First-principles data

r2SCAN+rVV10 gives a gain peak (mostly the antisymmetric C-H stretch of CH3 bonded to N; the higher in wavenumber of 2 such) in the infrared difference spectrum (after less before, reacting groups only, field normal to the surface, 20 cm-1 line width) of the step N-H* + Hf(NMe2)4 → N-Hf(NMe2)3* + HNMe2 on AlN(10-10) with NH2 and H coadsorbed one per site on all first-layer Al and N atoms respectively (in-plane cell area of 0.9 nm²) (remark: noisy force constants; the product may have lower forms) a harmonic wavenumber of 3015 cm-1.

HSE06 gives wurtzite GaN with Ca on 8.33% of the cation sites and Ti on 8.33% of the cation sites (stress-free, one quasi-random Ga40Ca4Ti4N48 cell, single domain) (remark: not checked against measurements) an elastic constant C11 of 309 GPa, an elastic constant C12 of 131 GPa, an elastic constant C13 of 105 GPa, an elastic constant C33 of 305 GPa and an elastic constant C44 of 84 GPa.

r2SCAN gives anion-substituted wurtzite AlN with 4.17 C and 4.17 O atoms per 100 anion sites (Al48C2N44O2 supercell, zero stress, monodomain) (remark: not checked against measurements) an elastic constant C11 of 397 GPa, an elastic constant C12 of 136 GPa, an elastic constant C13 of 105 GPa, an elastic constant C33 of 365 GPa and an elastic constant C44 of 120 GPa.

r2SCAN ΔSCF gives a substitutional Te impurity at the O site in alpha-quartz SiO2 (P3_221, no. 154) (charge 0, atom: Si with 3 O at 1.61 to 1.62 Å and 1 Te at 2.40 Å, 2.4 Å from the defect) (remark: such values missed their lab check; the frozen core may make Si's shifts 10 to 20% too large) a core-level Si 2p binding-energy shift (relative to the perfect crystal) of -0.72 eV, an initial-state part of the Si 2p shift (relative to the perfect crystal) of -0.06 eV and a final-state (screening) part of the Si 2p shift (relative to the perfect crystal) of -0.66 eV.

vdW-DF2 predicts that TiCp2Cl2 adsorbed on bare Cu(111) (coverage 1.14 per nm², intact) has a shortest bond from adsorbate Cl to surface Cu of 2.57 Å.

r2SCAN+rVV10 gives Cr-substituted m-phase HfO2 (P21/c) with a Cr cation fraction of 12.5% and a compensating O-vacancy fraction of 3.12% (unstressed, disorder represented by a single Hf28Cr4O62 quasirandom cell) a mean static permittivity (at fixed strain) of 16.5, a lowest principal static permittivity (at fixed strain) of 14.1, a middle principal static permittivity (at fixed strain) of 17.1 and a highest principal static permittivity (at fixed strain) of 18.2.

r2SCAN predicts that the coincidence interface of Al(111) with Al2-terminated α-Al2O3(0001) (periodic interface cell with 3:1 surface cells, 30° between the lattices, Al2O3 strain 2.8% × 2.8%) (remark: this method missed its lab check; an idealized interface; the interface's composition is only metastable) has a work of adhesion of 2.06 J/m².

LC-ωPBE-D3(BJ)/SMD//B3LYP-D4 predicts that the aqueous In(OH)2(H2O)-NH2 + H3PO4 reaction (In–N cleavage, InN cluster model) (extra explicit waters: 3, etchant: 1 M, path: new group binds to the metal first) (remark: this method missed its lab check; the change with temperature is unreliable; the metal has fewer neighbors than in many solids, so may react far more easily than its film; the metal may hold too few waters; ωB97M-V's barriers on metals are below measured ones) has a log10 of the Eyring rate per bond in s⁻¹ (80 °C, 1 mol/L of etchant) of 3.4 and a log10 of the Eyring rate per bond in s⁻¹ (160 °C, 1 mol/L of etchant) of 5.1.

transition-state theory on HSE06-D3(BJ)//r2SCAN+rVV10 predicts that the reaction [C2H3O2]* + HfCl4 → Cl* + [C2H3O2]HfCl3 at a full inhibitor layer of acetic acid (bound by AcOH + NH2* → C2H3O2* + NH3; 4.3 per nm²), less one molecule per cell, on amorphous Si3N4 with 4.3×10¹⁴ cm⁻² NH2 and 4.3×10¹⁴ cm⁻² NH (supercell area 1.16 nm², p_gas = 10 Pa) (remark: not checked against measurements; its edge-sharing tetrahedra may be unusually reactive; one patch of a glass that a learned potential made; the slab has a lower form; with estimated vibrations) has a log10 of the rate constant of the reaction from the adsorbed state in s⁻¹ (250 °C) of -10.4.

HSE06 on r2SCAN geometries gives a Zn atom (neighbours O at 2.04, 2.07, 2.08 and 2.11 Å; H at 1.71 Å; nearest metal Zn at 2.66 Å; 1.71 Å from the defect) at interstitial H (charge -1; as H on metal; nearest metals Zn at 1.7 Å, In at 1.9 Å, Zn at 2.4 Å, In at 3.1 Å and Ga at 3.5 Å) in amorphous-phase InGaZnO4 (remark: such values missed their lab check; a learned potential made the glass; usually not the lowest form at this charge) a quadrupole coupling C_Q of ⁶⁷Zn of 15.3 MHz and a field-gradient asymmetry η of 0.25.

transition-state theory on rev-vdW-DF2//r2SCAN+rVV10 predicts that HfCl4 adsorbed on a full inhibitor layer of aniline (bound by aniline → C6H6N* + ½ H2; 2.6 per nm²), less one molecule per cell, on bare Mo(110) (1.54 nm² cell, gas at 10 Pa) (remark: not checked against measurements; with estimated vibrations) has a log10 of the equilibrium fractional coverage by the intact molecule, ignoring reactions (250 °C) of 0.0.

r2SCAN+rVV10//rev-vdW-DF2 predicts that the reaction Ir(EtCp)(cod)* → Ir(cod)* + (EtCp)* on Ir(111) precovered with 3.7 NH per nm² (1.61 nm² cell, cod: 1,5-cyclooctadiene) (remark: the same calculation in rev-vdW-DF2 missed its lab check on clean surfaces' barriers; the search may have missed a lower arrangement of the layer; any barrier to entering the layer is left out; the saddle is mainly another motion than the bond's breaking) has an energy of the transition state relative to the gas-phase reactant of -0.04 eV.

ωB97M-V/C-PCM//B3LYP-D4 predicts that the wet-etch step in which aqueous OH⁻ breaks the Si-O bond of the SiO2 cluster model Si(OH)3-OSi(OH)3 (no further explicit waters, etchant at 1 mol/L, associative path) (remark: this method missed its lab check; the change with temperature is unreliable; with so few waters the separated reactants lie too high, so the etchant seems too reactive) has a log10 of the Eyring rate per bond in s⁻¹ (80 °C, 1 mol/L of etchant) of 6.7.

r2SCAN+rVV10 gives Pr-substituted m-phase HfO2 (P21/c) with a Pr cation fraction of 12.5% and a compensating O-vacancy fraction of 3.12% (unstressed, disorder represented by a single Hf28Pr4O62 quasirandom cell) a mean static permittivity (at fixed strain) of 17.9, a lowest principal static permittivity (at fixed strain) of 15.4, a middle principal static permittivity (at fixed strain) of 18.5 and a highest principal static permittivity (at fixed strain) of 19.9.

RPBE gives orthorhombic PtSi (Pnma) (remark: not checked against measurements; the phonons aren't converged; the lattice has imaginary phonons at 295 K in one or more functionals) a product ρλ of resistivity and mean free path (constant mean free path, along a) of 16.0 ×10⁻¹⁶ Ω m², a product ρλ of resistivity and mean free path (constant mean free path, along b) of 17.0 ×10⁻¹⁶ Ω m², a product ρλ of resistivity and mean free path (constant mean free path, along c) of 19.3 ×10⁻¹⁶ Ω m² and a product ρλ of resistivity and mean free path (constant mean free path, averaged over directions) of 17.3 ×10⁻¹⁶ Ω m².

a mean-field microkinetic model on rev-vdW-DF2 (worse than guessing on published processes) gives thermal ALD of CoSi2 on Si-terminated CoSi2(111) using Co2(CO)8 and then SiH3CH3 (doses: 10 Pa for 2 s then 100 Pa for 10 s, with 5 s purges) (remark: this model missed its lab check; growth from the precursor alone may be false; the model has no sink for the precursor's carbon, so any that stays limits growth; saturation is unsure, as dense layers rebuild the surface; unlimited, CVD-like growth from an endless supply of gas, off the film's composition, with solid C favoured) a net Co growth per cycle (300 °C) of 0.44 atoms/nm² and a net Si growth per cycle (300 °C) of 0.46 atoms/nm².